First-principles data

COOH* on Ru(0001) bearing 3.1 pre-adsorbed N,N′-dimethylacetamidinate (Me-amd) ligands per nm², 1.59 nm² cell, Me-amd: N,N'-dimethylacetamidinate by RPBE//rev-vdW-DF2 (remark: the same calculation in rev-vdW-DF2 missed its lab check on clean surfaces; the clean surface's cell may differ in width) → change in E_ads with respect to the pristine surface (positive = less strongly bound) 0.84 eV
gas-phase ion-pair formation e⁻ + Hnacnac → CH3NHCCHC(CH3)NCH3⁺ + CH3⁻ + e⁻, parent molecule: N,N'-dimethyl-2,4-pentanediimine (enamine) by CCSD(T)//ωB97X-D3(BJ) (remark: not checked against measurements) → thermodynamic threshold (T = 0 K) 10.05 eV
exchange reaction Rh(CH2CHCH2)(CO)2(g) + SiCl(CH3)3(g) → RhCl(CO)2(g) + Si(CH2CHCH2)(CH3)3(g) by r²SCAN-D4//ωB97X-D3(BJ) (remark: not checked against measurements) → H(TS) − ΣH(isolated starting reactants) at 298 K for step 1 of 2 on the singlet path 99.0 kJ mol⁻¹
HF + AlCl2(SbH2)(H2O) reaction yielding AlFCl2(H2O) + SbH3 in water, undissociated molecules at 1 mol/L in pure water, no explicit solvent by r²SCAN-D4/SMD//B3LYP-D4 (remark: checked against only a few measurements; the continuum hydrates HF too weakly) → reaction free energy at 25 °C -139.3 kJ mol⁻¹
initially bare amorphous InGaZnO4, with O replaced by 2 F at 3.4 per nm², recoil ejection of GaF from the surface, kick along the outward normal to the group GaF as a whole with ligands that it shared with its neighbours, which has 2 Ga-O, 2 Ga-F and 1 F-Zn bonds to the surface and whose Ga lies 1.52 Å below the highest atom, 1.16 nm² cell at 0 K, one trajectory after a recoil of 14.89 eV by r²SCAN molecular dynamics (remark: a learned potential made the glass) → polar emission angle of GaF3 on clearing the surface 67 degrees, surface-parallel component of the GaF3 translational energy at escape 1.45 eV, rotation-vibration kinetic energy of the GaF3 fragment as it breaks free of the surface 2.43 eV, substrate kinetic energy as GaF3 escapes from the surface 1.55 eV, maximum displacement magnitude among slab atoms when the GaF3 has just cleared the surface 0.89 Å
SiH2Cl2(ad) → SiH2Cl(ad) + Cl(ad) on NiSi(111) (Ni/Si-terminated) with dmap precoverage 1.9 nm⁻², 1.54 nm² cell, dmap: 1-dimethylamino-2-propoxide by harmonic transition-state theory on rev-vdW-DF2 (remark: this method missed its lab check on clean surfaces' barriers; an adsorbed state may be short-lived; only a state on top of the layer, and a chemisorbed one may have been missed; the layer has a lower arrangement that the search missed; the barrier may be too high, as the path starts above the reactants' lowest state; only an estimate, as no saddle converged) → decadic logarithm of the forward rate coefficient in s⁻¹ at 200 °C 6.8, decadic logarithm of the forward rate coefficient in s⁻¹ at 300 °C 7.6, decadic logarithm of the forward rate coefficient in s⁻¹ at 400 °C 8.3
luzonite Ga0.75Al0.25As (space group P-43m, cubic), Ni substituting for Ga (Ni_{Ga}), an ordered alloy by DFT-r2SCAN → closest nickel–arsenic distance, charge state 0 2.36 Å, Δr(Ni) from the lattice site, q = 0 0.01 Å, closest nickel–arsenic distance, charge state -1 2.34 Å, Δr(Ni) from the lattice site, q = -1 0.14 Å, closest nickel–arsenic distance, charge state -2 2.32 Å, Δr(Ni) from the lattice site, q = -2 0.01 Å
reaction Ni(CH2CHCH2)(Cp)* → Ni(CH2CCH2)(Cp)* + H* on Ni-terminated δ-Ni2Si(100) (axes b < a < c) by harmonic transition-state theory on optB88-vdW//rev-vdW-DF2 (remark: the same calculation in rev-vdW-DF2 missed its lab check on barriers; an adsorbate's ring lies on the surface, and has nearly left its metal; the barrier may be too low, as DFT didn't follow the whole path; DFT didn't follow the whole path) → decadic logarithm of the forward rate coefficient in s⁻¹ at 200 °C -2.6, decadic logarithm of the forward rate coefficient in s⁻¹ at 300 °C 0.2, decadic logarithm of the forward rate coefficient in s⁻¹ at 400 °C 2.2, log10 of the site-normalized backward rate constant in s⁻¹ at unit coverages, 300 °C 2.8
ordered Ga0.75Al0.25P (space group P-43m, cubic), Pd substituting for Ga (Pd_{Ga}), an ordered alloy, with the pure elements as reservoirs by DFT-HSE06 (remark: a hybrid suits this metal reservoir poorly; not checked against measurements) → formation energy in the -3 charge state with the Fermi level at the valence band maximum 6.80 eV
the reaction SiH4* → SiH3* + H* on Ir(111) precovered with 1.9 hfac per nm², 1.61 nm² cell, hfac: hexafluoroacetylacetonate by optB88-vdW//rev-vdW-DF2 (remark: not checked against measurements; it may split as it lands; a bond is so stretched that an adsorbate may be little more than its pieces; an adsorbed state may be short-lived) → Δ_rE for separately adsorbed species -1.57 eV
BaF2(111), ligand transfer F* + AlCl(CH3)2 → CH3* + AlFCl(CH3), which hands CH3 to a top Ba atom (originally bonded to 7 F), 1.48 nm² cell by transition-state theory on r²SCAN+rVV10 (remark: this method missed its lab check on barriers; a higher saddle may lie on the way; a lower path may exist; the products lie above the transition state) → log10(k/s⁻¹) from the adsorbed state at 150 °C -19.2, log10(k/s⁻¹) from the adsorbed state at 250 °C -13.0, log10(k/s⁻¹) from the adsorbed state at 350 °C -8.8
Si0.5Ge0.5(100)-(2×1), with one F on each dimer atom, etch step (*Si)GeF3 + F2(g) → *SiF + GeF4(g) (F2 breaking the last Ge-Si back bond; once the site has reacted with 2 F2), at a site where one Ge atom starts bonded to F at 1.70, F at 1.74, F at 1.75, Si at 2.38 Å, 1.22 nm² cell by ωB97M-V//r²SCAN+rVV10 (remark: not checked against measurements; one random arrangement of the alloy) → reactant adsorption energy before reaction (negative means binding) -0.13 eV
α-Al2O3 (space group R-3c), Ca on Al's site next to Y on Al's site, charge 0, spin 1/2, about C1 symmetry, nucleus: Y with 8 O at 2.07 to 3.00 Å, part of the defect, 4.13 Å from the atom with the most spin by DFT-HSE06 → spin-up minus spin-down electron count in the atom's Voronoi cell 0.011 electrons, s-projected spin magnetization within the atom's PAW sphere 0.002 electrons, N_p↑ − N_p↓ in the atom's PAW sphere 0.018 electrons, d contribution to the site's PAW-sphere spin magnetisation 0.012 electrons, atomic f spin population ρ_f (PAW sphere) 0.004 electrons
bare CoSi2(111), ending in a Si-Co-Si trilayer, surface Si atom (bonded to 3 Co and 3 Si, and to O of the adsorbate; 0.1 Å below the adsorbate-free surface's top heavy atom) beside intact adsorbed Co2(CO)8, coverage 0.91 per nm² by RPBE ΔSCF on r²SCAN+rVV10 geometries (remark: its lab check passed, but had no case like this; at best metastable, as a reacted form is lower) → Si 2p3/2 core-level binding energy relative to E_F (calibrated against one experimental peak) 99.78 eV, Si 2p3/2 chemical shift referenced to the substrate's own Si 2p3/2 line 0.29 eV
amorphous ternary oxide containing indium and zinc in a mole ratio of 1 to 3, Zn atom (bonded to 3 O; to 4 O without the defect; 3.00 Å from the defect) at an O vacancy holding two H (charge +2; as one H on metal and a hydroxyl; the missing O was bonded to 1 In and 3 Zn; nearest metals In at 1.9 Å, Zn at 2.2 Å, Zn at 2.2 Å, Zn at 2.3 Å and In at 3.3 Å) by DFT-r2SCAN (remark: not checked against measurements; a learned potential made the glass; without the cell's charged background, about 0.2 eV higher per unit of positive charge; with the core hole its sign may differ) → Zn 1s binding energy shift without final-state effects, relative to the Zn average in the defect-free film 0.79 eV, ΔE_B(Zn 1s, initial state) with respect to the same site in the defect-free cell 0.04 eV
(100) germanium substrate, originally bare with buckled dimers in a p(2×2) pattern, that has taken up 4.7 × 10¹⁴ HF/cm², recoil ejection of H from the surface, kick along the outward normal to the H atom, which has 1 H-Ge bond to the surface and lies 0.16 Å below the highest atom, 1.28 nm² cell at 0 K by r²SCAN+rVV10 on r²SCAN geometries (remark: the same calculation in r2SCAN missed its lab check on differences between elements' cohesive energies) → unrelaxed binding energy of H (cost of removal as a neutral atom, all atoms fixed) 3.30 eV
amorphous ternary oxide containing indium and zinc in a mole ratio of 2 to 1, Zn atom (bonded to 4 O; to 5 O without the defect; 2.68 Å from the defect) at an O vacancy holding one H (charge +1; as H on metal; the missing O was bonded to 3 In and 1 Zn; nearest metals In at 1.9 Å, In at 2.3 Å, In at 2.3 Å, Zn at 2.7 Å and In at 3.3 Å) by DFT-r2SCAN (remark: not checked against measurements; a learned potential made the glass; without the cell's charged background, about 0.2 eV higher per unit of positive charge; with the core hole its sign may differ) → Zn 1s binding energy shift without final-state effects, relative to the Zn average in the defect-free film -0.23 eV, ΔE_B(Zn 1s, initial state) with respect to the same site in the defect-free cell 0.02 eV
Ga2O3 in the amorphous state, O atom (bonded to 3 Ga at 1.83 to 2.01 Å) (the 5th highest in coupling of 5 such), defect-free, quenched sample 6 by HSE06 on r²SCAN geometries (remark: such values missed their lab check; a learned potential made the glass) → C_Q(¹⁷O) 4.73 MHz
H-Si(100)(2×1) with one Si-H bond on each dimer atom, recoil ejection of H from the surface, kick 50° from the outward normal at a random open azimuth to the H atom, which has 1 H-Si bond to the surface and is outermost, 1.18 nm² cell at 0 K by PBEsol on r²SCAN geometries (remark: the same calculation in r2SCAN missed its lab check on differences between elements' cohesive energies) → unrelaxed binding energy of H (cost of removal as a neutral atom, all atoms fixed) 3.51 eV
exchange reaction SnH3Cl(g) + AlH3(g) → SnH4(g) + AlH2Cl(g) by r²SCAN-D4//ωB97X-D3(BJ) (remark: not checked against measurements) → molar reaction enthalpy Δ_rH at T = 298 K -82.5 kJ mol⁻¹
C at the coincidence interface of Cu(111) with two sheets of 2H-MoS2, most stable interstitial site, one solute atom per 1.04 nm², matched at 19:12 surface cells, rotated by 6.6°, MoS2 strained by -0.2% and -0.2% by r²SCAN+rVV10 (remark: not checked against measurements; an idealized interface, with no sites tried inside the MoS2) → ΔE_seg from a bulk Cu interstitial site (negative = attractive) -0.23 eV
alpha-quartz germanium oxide, In substituting for Ge (In_{Ge}), with the pure elements as reservoirs by DFT-HSE06 (remark: not converged with the cell's size; not checked against measurements) → formation energy in the +3 charge state with the Fermi level at the valence band maximum -1.08 eV
monoclinic hafnium dioxide (space group P2_1/c, monoclinic), W at an interstitial site (W_{i}), net spin 0 μB at charge +4 and 1 μB at charge +3 by DD-r²SCAN (remark: the spin is unsure; a lower electronic state was found; an unsure charge correction; such barriers missed their lab check, and real ones can be far lower) → electron capture barrier E_b (classical, CCD, initial charge state q = +4) 2.36 eV, Marcus barrier for electron capture in charge state +4 1.95 eV
ordered Hf0.5Zr0.5O2 (space group Pc, monoclinic), vacancy-Sc pair (Vac_{O}–Sc_{Hf}), on the O site with 2 Hf + 2 Zr neighbours at a mean 2.19 Å, net spin 1 μB at charge -2 and 0 μB at charge -3, in a metastable form at charge -3 by DFT-r2SCAN (remark: the pair isn't bound at some charges; one charge would lose its carrier to a band; the host also self-traps holes; such energies were too low in their lab check) → photon energy of vertical emission on hole capture at charge -3, if radiative 4.08 eV